Simulation summary

Within HSE06 ΔSCF on r2SCAN+rVV10 geometries, a surface Mg atom (bonded to 5 O, and to W of the adsorbate; level with the adsorbate-free surface's top heavy atom) beside intact adsorbed W(CO)6 on bare MgO(100) (coverage 0.71 per nm²) (remark: its lab check passed, but had no case like this) is found to have a ΔEB(Mg 2p3/2) relative to the substrate line of 0.66 eV.